Calculations on an O atom (neighbours Ga at 1.82 Å (which has 4 O), In at 2.13 Å (3 O), In at 2.20 Å (6 O); 2.95 Å from the defect) at an O vacancy holding one H (charge -1; as H on metal; the missing O was bonded to 2 In and 1 Zn; nearest metals Zn at 1.7 Å, In at 1.7 Å, In at 2.3 Å, Zn at 3.2 Å and In at 3.3 Å) in a-InGaZnO4 (low density, 5.53 g/cc) with HSE06 ΔSCF on r²SCAN geometries (remark: not checked against measurements; a learned potential made the glass; metals trap two of the electrons, and in HSE06 such forms are almost never as stable as charge +1; without the cell's charged background, about 0.2 eV higher per unit of positive charge) yield an oxygen 1s core-level binding energy minus its mean value in the film without defects of -0.36 eV.

Calculations on the complex formed by a F-on-O substitution and a Hf-on-Si substitution (F_O–Hf_Si) in alpha-quartz silica (P3_221) (charge +1, atom: O with 1 Si at 1.62 Å and 1 Hf at 1.89 Å, 1.9 Å from the defect) with r²SCAN ΔSCF (remark: such values missed their lab check) yield a binding-energy shift of the O 1s photoemission peak from its position in the defect-free material of -0.05 eV, an O 1s initial-state CLS vs. defect-free bulk of 0.60 eV and a core-hole screening component of the oxygen 1s XPS chemical shift vs. the defect-free crystal of -0.65 eV.

Calculations on an O atom (neighbours Ga at 1.85 Å (which has 4 O), Ga at 1.86 Å (4 O), In at 2.16 Å (5 O)) in amorphous In-Ga oxide (In:Ga = 1:5) (defect-free, quenched sample 2) with r²SCAN ΔSCF (remark: not checked against measurements; a learned potential made the glass) yield an oxygen 1s core-level binding energy minus its mean value in the film without defects of 0.06 eV.

With r²SCAN ΔSCF on r²SCAN+rVV10 geometries, we obtain for an O atom (bonded to C, and to Zr of the surface; O-C 1.27 Å, O-surface Zr 2.20 Å) of intact adsorbed Mo(CO)6 on clean monoclinic ZrO2(-111) slab (adsorbate coverage of 0.75 per nm²) (remark: not checked against measurements) a core-level O 1s binding-energy shift (relative to O bonded to C in gaseous hexacarbonylmolybdenum) of -3.60 eV, an initial-state part of the O 1s shift (relative to O bonded to C in gaseous hexacarbonylmolybdenum) of -2.40 eV and a final-state (screening) part of the O 1s shift (relative to O bonded to C in gaseous hexacarbonylmolybdenum) of -1.20 eV.

Calculations on the complex formed by a N-on-O substitution and an O vacancy defect (N_O–Vac_O) in HfZrO4 (HZO) (Pc) (polar orthorhombic phase, Hf and Zr in alternate (001) planes, charge +1, on the O site with 2 Hf at 2.04 to 2.13 Å and 1 Zr at 2.17 Å and the O site with 2 Hf at 2.13 to 2.25 Å and 2 Zr at 2.13 to 2.26 Å, atom: O with 2 Hf at 2.04 to 2.15 Å and 2 Zr at 2.20 to 2.33 Å, 4.3 Å from the defect) with HSE06 ΔSCF on r²SCAN geometries (remark: such values missed their lab check) yield an O 1s core-level shift relative to the same site in the perfect crystal of 0.57 eV and an O 1s binding energy minus its site-averaged value in the defect-free lattice of 0.80 eV.

With r²SCAN ΔSCF on HSE06 geometries, we obtain for an O atom (bonded to 1 H at 0.97 Å, 2 Ga at 1.87 to 2.27 Å and 1 Zn at 2.17 Å; bonded to the added H; 5.0 Å into the amorphous InGaZnO4 from the interface) at interstitial H (charge +1; 5.0 Å into the amorphous InGaZnO4 from the interface) in a stack of simulation model 2 of a non-crystalline SiO2 layer over non-crystalline InGaZnO4 (remark: atoms' shifts narrowly missed their lab check; one small model of the interface; includes a wider rearrangement of the stack) an O 1s binding energy shift with respect to the same atom without the defect of 1.71 eV.

With r²SCAN ΔSCF, we obtain for an O atom (neighbours Zn at 2.10 Å (which has 5 O), In at 2.20 Å (5 O), In at 2.27 Å (5 O), In at 2.33 Å (6 O); 2.66 Å from the defect) at an O vacancy (charge +2; the missing O was bonded to 2 In and 2 Zn; nearest metals Zn at 2.5 Å, Zn at 2.5 Å, In at 2.5 Å, In at 3.0 Å and Zn at 3.1 Å) in amorphous In-Ga-Zn oxide (In:Ga:Zn = 2:1:3) (remark: not checked against measurements; a learned potential made the glass; without the cell's charged background, about 0.2 eV higher per unit of positive charge) an oxygen 1s core-level binding energy minus its mean value in the film without defects of -0.01 eV.

Calculations on interstitial O (O_i) in GaN (gallium nitride) (charge -2, atom: O with 3 Ga at 1.89 Å and 3 N at 2.36 to 2.37 Å, part of the defect) with r²SCAN ΔSCF (remark: such values missed their lab check) yield an O 1s BE shift referenced to the oxygen-on-nitrogen defect with charge +1 of -4.89 eV, an initial-state contribution to the O 1s core-level shift relative to substitutional O on the N site in charge state +1 of -5.21 eV and a final-state contribution to the O 1s core-level shift relative to O on the N site in charge state +1 of 0.32 eV.

With PBEsol ΔSCF on r²SCAN geometries, we obtain for an As-on-O substitution (As_O) in corundum (aluminum oxide) (charge +1, atom: O with 3 Al at 1.87 to 2.16 Å and 1 As at 1.98 Å, 2.0 Å from the defect) (remark: such values missed their lab check) a binding-energy shift of the O 1s photoemission peak from its position in the defect-free material of 0.64 eV.

With PBEsol ΔSCF on HSE06 geometries, we obtain for an O atom (bonded to 2 Al at 1.77 to 1.79 Å and 2 In at 2.23 to 2.46 Å; 4.4 Å from the defect's centre; at the interface) at an O vacancy (charge +2; 1.2 Å into the amorphous Al2O3 from the interface) in a stack of amorphous Al2O3 on bixbyite In2O3(001) (remark: atoms' shifts narrowly missed their lab check; one small model of the interface; not converged with the cell's size) a core-level O 1s binding-energy shift (relative to the mean line inside the bixbyite In2O3 without the defect) of 1.39 eV and an initial-state part of the O 1s shift (relative to the mean line inside the bixbyite In2O3 without the defect) of 0.48 eV.

With r²SCAN ΔSCF on r²SCAN+rVV10 geometries, we obtain for an O atom (bonded to C, and to Hf of the surface) of intact adsorbed HCOOH on amorphous HfO2 with 6.7 OH groups/nm² (adsorbate coverage of 0.84 per nm²) (remark: not checked against measurements; one small patch, and a learned potential made the glass; at best metastable, as a reacted form is lower; less sure, as electrons probably drifted into a level that the hole pulls down) an O 1s core-level shift with respect to C-bound O in gaseous HCOOH of -1.28 eV and an O 1s final-state shift (screening part only) vs. C-bonded O in HCOOH(g) of -1.77 eV.

With LAK ΔSCF on r²SCAN geometries, we obtain for an O atom (neighbours Ga at 1.93 Å (which has 5 O), In at 2.11 Å (6 O), In at 2.18 Å (5 O); 1.87 Å from the defect) at an O vacancy (charge +2; the missing O was bonded to 3 In and 1 Ga; nearest metals Ga at 2.1 Å, In at 2.2 Å, In at 2.6 Å, In at 2.6 Å and Ga at 3.3 Å) in amorphous ternary oxide containing indium and gallium in a mole ratio of 2 to 1 (remark: not checked against measurements; a learned potential made the glass; without the cell's charged background, about 0.2 eV higher per unit of positive charge) an oxygen 1s core-level binding energy minus its mean value in the film without defects of 0.47 eV.

With RPBE ΔSCF on r²SCAN+rVV10 geometries, we obtain for an O atom (in OS; bonded to S, and to Cu of the surface) of reacted SOCl2 (split into OS (on Cu) and 2 × Cl (on Cu)) on pristine Cu(111) (adsorbate coverage of 1.14 per nm²) (remark: not checked against measurements; other products may be lower) an O 1s binding energy shift relative to O bonded to S in gas-phase SOCl2 (work function of the adsorbate-free surface added) of -4.89 eV.